First-principles data

With GW (G₀W₀@PBE), we obtain for calcium carbide (CaC2) [P-1] a calculated bandgap of 3.17 eV.
Calculations on Mg2Mn4Se4TeS [Cm] with DFT-PBEsol (remark: doubtful: the gap is so narrow that the bands may be inverted) yield a CBM effective mass of 1.81 m₀.
Calculations on TiWB2 [Amm2] with SCAN (remark: doubtful) yield a Fermi velocity averaged over the Fermi surface of 4.779 10⁵ m/s.
Calculations on C12H12S4 [P21/c] (at 4 GPa) with optB88-vdW yield a m_h* (harmonic average over directions) of 0.658 m₀.
With TPSS, we obtain for MgV2B6 [P6/mmm] a DOS within ~0.2 eV of E_F of 0.259 states/eV per atom.
With DFT-r2SCAN, we obtain for Pt5Mn [P4/mmm] (remark: not the ground state) a DOS within ~0.2 eV of E_F of 1.024 states/eV per atom, a spin polarization near E_F of 25.65 %, a G_VRH of 72.34 GPa, a modulus of elasticity (Hill average) of 196.7 GPa, an elastic stiffness coefficient c11 of 374.9 GPa and an elastic stiffness coefficient c12 of 137.2 GPa.
With PET-OMat-S (machine-learned potential), we obtain for Nb6WFe [Amm2] (remark: without LO-TO splitting) a maximum zone-center phonon frequency (no LO-TO splitting) of 244 cm⁻¹.
With rev-vdW-DF2, we obtain for Hf4NbMoN6 [Amm2] a calculated bandgap of 0.00 eV.
With MS0, we obtain for Mn2Co4SiGe [P4/mmm] a DOS within ~0.2 eV of E_F of 0.315 states/eV per atom, a spin polarization near E_F of 99.99 % and a max. atomic spin moment m_s of 3.181 Bohr magnetons.
With DFT-HSE06, we obtain for Co4NiCu5 [P3m1] a calculated bandgap of 0.00 eV.
Calculations on Li2Sc2SiS6 [Cc] with DFT-r2SCAN (remark: doubtful) yield a CBM effective mass of 2.87 m₀.
Calculations on C24H16S2 [P21/c] with rVV10 yield a CBM effective mass of 2.15 m₀.
Calculations on Na2BaMnP2O8 [P-3m1] with DFT-HSE06 yield a calculated bandgap of 5.36 eV.
Calculations on Nb6IrCo [I4/mmm] with rMS-RPBEl (remark: doubtful: it includes the strain energy of another functional's geometry) yield a heat of formation of -0.13 eV atom⁻¹.
With WC, we obtain for Zr4NiGa [P4/mcc] (P = 9 GPa) a calculated bandgap of 0.00 eV.
With PBEsol+DMFT, we obtain for CsMnRuO6 [P-31m] a maximum PM-phase persistent d-shell moment of 1.616 Bohr magnetons and a highest instantaneous on-site magnetic moment of the d electrons of 2.310 Bohr magnetons.
With PBEsol+DMFT, we obtain for Ti3NbB4 [R-3m] a maximum PM-phase persistent d-shell moment of 0.066 Bohr magnetons, a highest instantaneous on-site magnetic moment of the d electrons of 1.640 Bohr magnetons and a mass enhancement m*/m of 1.065.
With DFT (LDA), we obtain for GeSn2Zn3O6 [P4mm] (P = 3 GPa) a calculated bandgap of 1.48 eV.
With Stillinger-Weber (force field), we obtain for open-framework silicon (Si24) (+3.38% [010]/[100] shear strain) a strain energy per atom of 2.962 meV per atom and a shear stress τ of 1.259 GPa.
With DFT-HSE06, we obtain for Ac2S2Te [P-3m1] a calculated bandgap of 3.09 eV.
With DFT-PBEsol, we obtain for SrMg2NiF8 [P2/m] (spins up-up-down) a net magnetic moment μ of 0.06 μ_B/atom.
Calculations on Ba2InP2 [Cmc21] with PET-OMat-S (machine-learned potential) yield a mean atomic volume of 32.8 Å^3/atom.
Calculations on MgCd2Hg2Te5 [Imm2] (+4.5% biaxial strain parallel to (001)) with evGW0@r²SCAN yield a calculated bandgap of 0.75 eV.
Calculations on CoNi2Cu3Al6 [Pm] with BLYP yield a net magnetic moment μ of 0.02 μ_B/atom.
Calculations on Pb3Ni2Se5 [Cmmm] with DFT-HSE06 yield a calculated bandgap of 0.00 eV.
With PET-OMat-S (machine-learned potential), we obtain for LaNiRuAl2 [P4/nmm] an elastic stiffness coefficient c44 of 21.14 GPa, a Poisson's ratio (Hill) of 0.375, a v_L (polycrystal) of 4.451 km/s, a polycrystalline transverse sound velocity of 1.989 km/s and a θ_D from elastic constants of 252.9 K.
Calculations on MgVO3 [Cmcm] with LAK yield a max. atomic spin moment m_s of 1.022 Bohr magnetons.
Calculations on Pb2GeI6 [R-3m] with rVV10 yield a m_h* (harmonic average over directions) of 0.787 m₀, a G_VRH of 8.18 GPa, a modulus of elasticity (Hill average) of 21.25 GPa, an elastic stiffness coefficient c11 of 31.41 GPa and an elastic stiffness coefficient c12 of 11.32 GPa.
With DFT-PBEsol, we obtain for Co6PdNi [Pmm2] a mean atomic volume of 11.0 Å^3/atom.
With DFT-r2SCAN, we obtain for La2Ir3GaSi4 [P-4m2] (P = 1.5 GPa) a DOS within ~0.2 eV of E_F of 0.582 states/eV per atom.
With DFT-HSE06, we obtain for Ba2FeF6 [I4/mmm] (spins antiparallel between neighbouring (101) planes) a max. atomic spin moment m_s of 3.705 Bohr magnetons. In the lab, Ba2FeF6 (I4/mmm) shows an ordered moment of 3.46 μB (for Fe, 4.2 K).
With PET-OMat-S (machine-learned potential), we obtain for Nb2Mn3Au [P63/mmc] a G_VRH of 68.61 GPa, a modulus of elasticity (Hill average) of 182.6 GPa, an elastic stiffness coefficient c11 of 277.1 GPa, an elastic stiffness coefficient c12 of 148.3 GPa, an elastic stiffness coefficient c13 of 118.3 GPa and an elastic stiffness coefficient c33 of 290.3 GPa.